Simulation summary

At the DFT-r2SCAN level, the (001) Ir₅ScAs surface in P4/mmm shows a surface formation energy of 1.26 J m⁻².
According to DFT-r2SCAN, the (001) surface of SrCoGa6 in P4/mmm (no spin) has a surface formation energy of 1.03 J m⁻².
According to DFT-r2SCAN, the (112) Pd₅TcTi₂ surface in Pmmm has a surface formation energy of 1.97 J m⁻².
According to DFT-r2SCAN, the (211) Ga₃Pt₅ surface in Pmma has a surface formation energy of 1.30 J m⁻².
According to DFT-r2SCAN, the (001) Sc₅Ge₂N₄ surface in P4mm has a surface formation energy of 0.24 J m⁻².
At the RPBE level, the (112̄0) Pt₃B surface in P6₃22 shows a surface formation energy of 1.12 J m⁻².
At the DFT-r2SCAN level, the (012) NiFe₃Zr₂ surface in Pmma shows a surface formation energy of 2.27 J m⁻².
At the r2SCAN+rVV10 level, the (100) NaCl-type SnSe surface shows a surface formation energy of 0.34 J m⁻².
According to r2SCAN+U, the (011̄5) TiAl₂NiO₆ surface in R3 has a surface formation energy of 1.58 J m⁻².
At the DFT-r2SCAN level, the (101) Ca₃Ba₂Si₂N₆ surface in P1̄ shows a surface formation energy of 0.91 J m⁻².
According to DFT-r2SCAN, the (1-10) surface of Zr16AsO31 in P1 has a surface formation energy of 1.02 J m⁻².
At the DFT-r2SCAN level, the (202̄1) GaTi₂C MAX phase surface in P6₃/mmc shows a surface formation energy of 2.13 J m⁻².